| crystal | space group | system | method | result | lab value |
|---|---|---|---|---|---|
| rock salt CdO | - | (001) in-plane biaxial strain of +1.6%, no out-of-plane cell relaxation | MGGAC | theoretical band-gap energy 0.19 eV | CdO (Fm-3m): optical gap = 2.29 eV (polycrystal, direct, Burstein-shifted, electron concentration 0.9 to 1.6e20 cm-3, photocurrent quantum yield spectra) |
| monoclinic Hf2CN | C2/m | 4.5 GPa | BLYP | N(E) within ~0.2 eV of E_F 0.226 states/eV per atom | - |
| tetragonal Cu3Co | P4/nmm | - | DFT-LDA | theoretical band-gap energy 0.00 eV | - |
| In2Tl2Al3Sb7 | R3m | - | r2SCAN meta-GGA | average volume per atom 33.3 A^3/atom | - |
| MgSiO3 post-perovskite | Cmcm | - | DD-RSH-CAM | theoretical lowest direct band-gap energy E_dir 9.044 eV | MgSiO3 (enstatite, Pbca): band gap = 8.8 eV (300 K, normal-incidence specular reflectance) |
| tetragonal Al3CuCo2 | P4/mmm | biaxial ε_∥ = +1.5%, (100) plane | PET-OMat-S (machine-learned potential) | average volume per atom 12.4 A^3/atom | - |
| monoclinic SnV2HfS8 | P2/m | ferromagnetic (001) sheets with alternating magnetization | rev-vdW-DF2 | N(E) within ~0.4 eV of E_F 0.553 states/eV per atom; degree of spin polarisation around E_F 5.55 %; maximum local spin moment 1.017 μB | - |
| BiNi2GaO6 | R3 | - | r2SCAN meta-GGA | average volume per atom 10.6 A^3/atom | - |